Simulation summary

## cassiterite (SnO2), Rh(Sn) defect, charge +1, spin 1, about D2h symmetry, nucleus: Sn with 6 O at 2.06 to 2.08 Å, 5.87 Å from the atom with the most spin, mean of 4 alike
HSE06 results
remark: the isotropic part lacks core polarization
a_iso(¹¹⁹Sn): 4.52 MHz
axial component b of the tin-119 hyperfine tensor (A∥ = A_iso + 2b): -0.36 MHz

## monoclinic HfO2 (space group P21/c), Nb on Hf's site next to Sn on Hf's site, charge 0, spin 1/2, about C1 symmetry, nucleus: Sn with 7 O at 2.03 to 2.36 Å, part of the defect, 3.4 Å from the atom with the most spin
HSE06 results
remark: the isotropic part lacks core polarization
a_iso(¹¹⁹Sn): -1199 MHz
axial component b of the tin-119 hyperfine tensor (A∥ = A_iso + 2b): -10.2 MHz